[r2SCAN] Sr2NbN3 in C2/c, no spin: density = 4.85 g/cm3, E_coh per atom = 5.36 eV per atom
[r2SCAN] KNaNpO3 in Pmma: atomic volume = 18.9 Å³ per atom
[diffusion Monte Carlo on cohesion (with LDA's fixed nodes, against r²SCAN)] Ba₂AsI in R3̄m, no. 166: cohesive energy correction ΔE_coh from diffusion quantum Monte Carlo = 0.00 eV per atom
[r²SCAN+U] Fr₂BiCu₃F₁₁ in Cm, no. 8: stabilisation energy of spiral magnetic order with respect to the lowest-energy collinear order = 1.3 meV per magnetic atom, spin-spiral turn angle between the closest neighbors that turn, measured from collinear alignment = 73 deg
[r2SCAN] In₂WN₂ in R3̄m, no. 166: formation energy per atom = -0.15 eV per atom
[a learned potential, on a structure that the potential relaxed and DFT didn't] SrHfAs₂ in R3̄m, no. 166: MLIP-relaxed volume (no DFT relaxation) = 24.21 Å³ per atom, ΔEf with both energy and relaxation from an ML potential instead of DFT = -1.297 eV per atom, ML-potential decomposition energy (negative if stable, structure relaxed by the potential and not by DFT) = -78 meV per atom
[r²SCAN+rVV10] Gd₂SnO₄ in P2₁/c, no. 14: atomic volume = 15.8 Å³ per atom
[r2SCAN] B₄O₃N₂ (111) in Fdd2, no. 43: surface energy per unit area = 0.90 J/m²
[r²SCAN+U] Ba₄Mo₂TcO₁₂ in R3̄m, no. 166: density = 6.50 g/cm3, energy above the convex hull of competing phases = 14 meV per atom
[r2SCAN] Ni₂AlZr₂N₅ in Pm, no. 6: formation energy per atom = -1.06 eV per atom
[r2SCAN] TiMo₄Ga₂ in Pmm2, no. 25: magnetization M = 0.00 μ_B/atom
[r2SCAN] gallium antimonate in P4̄2₁m, no. 113: formation energy per atom = -1.78 eV per atom
[r2SCAN] ZnGaAsS (011̄8) in R3m, no. 160: surface energy per unit area = 0.61 J/m²
[a learned potential, at 300 K with vibrations, on a structure that the potential relaxed and DFT didn't] Ti₄ON₄ in I4/m, no. 87: volume at 300 K from a machine-learned potential including vibrational effects = 10.05 Å³ per atom
[PBEsol] V₈ReGe in P2/m, no. 10: shear modulus G = 62 GPa, elastic modulus = 169 GPa
[r2SCAN] NiPd₅B in Cm, no. 8: incompressibility = 169 GPa
[PBEsol] ScZr₈Co₉Ni₃Sn₉ in P31m, no. 157 (remark: the magnetic order is undecided): magnetization M = 0.07 μ_B/atom
[r²SCAN+rVV10] AgBi₂SbO₆ in P1̄, no. 2: atomic volume = 14.7 Å³ per atom
[r²SCAN+U] CoGaNbO₆ in P1̄, no. 2: density = 5.94 g/cm3, energy above the convex hull of competing phases = 73 meV per atom
[r2SCAN] BaHfAl in P4/nmm, no. 129: calculated Eg = 0.00 eV
[r²SCAN+U] Y₃NiO₆ in P1̄, no. 2: density = 5.43 g/cm3, energy above the convex hull of competing phases = 74 meV per atom
[r²SCAN+U] Lu5Cu3O12 in I213, (100) surface: surface energy per unit area = 1.54 J/m²
[r²SCAN+U] ZnSc₂CrO₆ in Ibca, no. 73: formation energy per atom = -2.85 eV per atom
[r2SCAN] MgZrIrAl in F4̄3m, no. 216: magnetization M = 0.00 μ_B/atom
[r2SCAN] TaV₂In in P4/mmm, no. 123: atomic volume = 17.2 Å³ per atom
[r²SCAN+rVV10] Hf₂SnO₆ in P2₁/c, no. 14: calculated smallest direct band-gap energy Eg,dir = 2.35 eV
[r²SCAN+U] CaMnO(SeO₃) in P1, no. 1: magnetization M = 0.08 μ_B/atom
[r²SCAN+U] KLiTiF₅ in P4/nmm, no. 129: magnetization M = 0.00 μ_B/atom
[r2SCAN] V₃Ni₂N in P4₁32, no. 213: atomic volume = 10.7 Å³ per atom
[r2SCAN] Mg₂CoO₄ in Fd3̄m, no. 227: incompressibility = 163 GPa
[r2SCAN] Mo₃B in Cmcm, no. 63: formation energy per atom = -0.24 eV per atom
[HSE06] Be(NO₃)F in R32, no. 155: calculated smallest direct band-gap energy Eg,dir = 5.85 eV